OH-covered m-ZrO$_2$($\bar{1}$11) with 4.5 nm⁻² bridge-bonded OH, after one-for-one F-for-OH exchange of 4.5 OH nm⁻², reaction OH(surface) + HF(g) → F(surface) + H2O(g), surface unit cell of 1.33 nm²; r2SCAN+rVV10 (remark: not checked against measurements); ΔE$_r$ averaged over coverage from 0 to this value -0.49 eV; interval-averaged reaction energy (coverage from 3.0/nm² to the current coverage) -0.42 eV
amorphous organosilica (SiCOH) with a quarter of its siloxane linkages replaced by Si-CH$_2$-Si (represented by Si$_{32}$C$_{16}$O$_{48}$H$_{32}$), one CO2 molecule, at one cell's bottleneck, in a ring of 7 Si and 7 O atoms, centred 2.45 Å from the nearest atom of the undisturbed glass, closest contact O to H 2.58 Å, at the transition state; r2SCAN+rVV10 (remark: the glass is a bond-switching model); maximum guest harmonic frequency in the frozen-host approximation 2420 1/cm; 2nd highest harmonic vibrational wavenumber of the guest in the rigid glass 1350 1/cm; 3rd highest harmonic eigenfrequency of the guest with the glass immobilised 630 1/cm; 4th highest guest harmonic frequency in the frozen-host approximation 620 1/cm; 5th highest guest harmonic frequency in the frozen-host approximation 230 1/cm; 6th highest guest harmonic frequency in the frozen-host approximation 190 1/cm
gaseous Co(O2CH)2, name: bis(formato)cobalt; PBE0-D3(BJ)//ωB97X-D3(BJ) (remark: not checked against measurements); vertical ionization potential 10.06 eV; IP_ad 9.36 eV; electron affinity (vertical) 0.56 eV; adiabatic electron affinity (rearranged anion) 1.40 eV; VDE of the rearranged anion 2.56 eV
P21/c ZrO$_2$ co-doped with 12.5% Y on the cation sublattice and 6.25% F on the anion sublattice, stress-free, Zr$_{28}$Y$_4$O$_{60}$F$_4$ SQS supercell, one configuration; r2SCAN (remark: not checked against measurements); smallest pseudocubic lattice constant 5.213 Å; intermediate pseudocubic lattice parameter 5.240 Å; max(a$_{pc}$, b$_{pc}$, c$_{pc}$) 5.376 Å
reaction MoH2Cp2* + H* → MoH2(Cp)* + CpH* on Si-terminated hexagonal MoSi2(10-11); r2SCAN+rVV10//rev-vdW-DF2 (remark: this method puts whole depositions too far uphill); energy of reaction with all species adsorbed separately -2.06 eV
gas-phase dissociative electron attachment e⁻ + Ge(vinyl)3 → Ge(vinyl)2 + C2H3⁻; r2SCAN-D4//ωB97X-D3(BJ) (remark: not checked against measurements); thermodynamic threshold energy at 0 K 1.87 eV
bare molybdenum(110), (dimethylamino)dimethyl(3,3,3-trifluoropropyl)silane adsorbed, 1.12 nm² surface unit cell; RPBE//r2SCAN+rVV10 (remark: not checked against measurements); energy of molecular adsorption, with negative values meaning bound 0.70 eV
dissociative ionization of gas-phase MoF$_3$Cl$_2$ by electron impact to give MoF$_2$Cl$_2$⁺ + F + 2e⁻; r2SCAN-D4//ωB97X-D3(BJ) (remark: not checked against measurements); thermodynamic threshold energy at 0 K 12.81 eV
amorphous SiCN:H dielectric whose H atomic fraction is 21% (represented by Si$_{46}$N$_{32}$C$_{26}$H$_{28}$), one HCl molecule, static structure, most stable location in one simulation box, center-to-nearest-atom distance in undisturbed glass: 2.45 Å, shortest contact: H···N 1.73 Å; r2SCAN+rVV10 (remark: the glass is a bond-switching model; bonds of the glass change; for the intact gas, which may also react with the glass; counted from a lower form of the glass); atoms-in-molecules (AIM) net molecular charge -0.09 e; intramolecular bond length 1.366 Å; maximum displacement d$_{max}$ of any glass atom 0.58 Å; host strain energy 0.13 eV
O interstitial in amorphous In-Ga-O (In:Ga = 1:2), at the position where it settles into a peroxide moiety at charge 0, one O bridging Ga atoms at 1.90 and 2.05 Å, the other bridging Ga atoms at 1.97 and 2.01 Å; DD-PBE0 (remark: a learned potential made the glass; not checked against measurements, and a related check on crystals missed; one site in one model; includes a lasting rearrangement of the glass); charge-state transition level (0/−2) under the CBM 1.83 eV; charge-state transition level (0/−2) referenced to the VBM 2.25 eV
cobalt disilicide (210) [Fm$\bar{3}$m], outer planes as cut: Si2/Co/Si2/Co at depths of 0.0/0.6/1.2/1.8 Å; rev-vdW-DF2 (remark: not checked against measurements); E$_{vac}$ − E$_F$ 5.1 eV [expt.: CoSi2 (Fm-3m): work function 4.62 eV (polycrystal)]
gaseous nitrosyl fluoride (FNO), N atom (bonded to O and F), single molecule in vacuum; PBEsol ΔSCF on r2SCAN+rVV10 geometries; N 1s core-electron binding energy (CEBE) relative to vacuum after calibration to a single measured line 412.87 eV; N 1s chemical shift referenced to the nitrogen atom bonded to 3 H in the free NH$_3$ molecule 7.35 eV